When RbCsKCu3P2 (space group R3m) (1/1 SL) is calculated with DFT-PBEsol, the static dielectric constant is 12.6. We ran DFT-PBEsol on orthorhombic MgAsP (space group C222, #21) (superlattice with 2/2 periodicity) (remark: doubtful) and found that its static dielectric constant is 14.4. When monoclinic Lu$_2$TaNbO$_8$ (space group C2, #5) (superlattice with 1/1 periodicity) is calculated with DFT-PBEsol, the static dielectric constant is 20.7. When tetragonal Nb$_2$CoIrSi$_2$ (space group P$\bar{4}$m2, #115) (superlattice with 1/1 periodicity) is calculated with DFT-PBEsol (remark: doubtful), the static dielectric constant is 32.2. We ran DFT-PBEsol on monoclinic Ba$_2$Sr$_2$AgAuO$_4$F$_2$ (space group Cm, #8) (superlattice with 2/2 periodicity) and found that its static dielectric constant is 15.3. We ran DFT-PBEsol on orthorhombic AlGaSe$_3$ (space group Pmm2, #25) (superlattice with 1/1 periodicity) (remark: doubtful) and found that its static dielectric constant is 10.4. When potassium chloride is calculated with DFT-PBEsol, the static dielectric constant is 5.3. Experimentally, it has a static permittivity of 5.03 (298 K, at 0.01 MHz). We ran DFT-PBEsol on hexagonal CsKBa$_2$Sb$_2$ (space group P$\bar{6}$m2, #187) (superlattice with 2/2 periodicity) (remark: doubtful) and found that its static dielectric constant is 21.4. When NaLiB2C2 (space group P-6m2) (2 + 2 superlattice) is calculated with DFT-PBEsol (remark: doubtful), the static dielectric constant is 13.5. We ran DFT-PBEsol on Be4CoAl (space group F-43m) (remark: doubtful) and found that its static dielectric constant is 44.0. When monoclinic ScInNb$_2$O$_8$ (space group P2, #3) (superlattice with 1/1 periodicity) is calculated with DFT-PBEsol, the static dielectric constant is 115.8. When monoclinic CsRbCaMgSb$_2$ (space group Pm, #6) (superlattice with 2/2 periodicity) is calculated with DFT-PBEsol (remark: doubtful), the static dielectric constant is 11.9. When hexagonal CsBaSb (space group P6$_3$/mmc, #194) is calculated with DFT-PBEsol (remark: doubtful), the static dielectric constant is 23.3. When hexagonal CsZnP (space group P6$_3$/mmc, #194) is calculated with DFT-PBEsol (remark: doubtful), the static dielectric constant is 14.1. We ran DFT-PBEsol on MgZnC (space group F-43m) (1 + 1 superlattice) (remark: doubtful) and found that its static dielectric constant is 20.3. We ran DFT-PBEsol on orthorhombic CaMgSn$_2$O$_6$ (space group Amm2, #38) (superlattice with 1/1 periodicity) and found that its static dielectric constant is 42.7.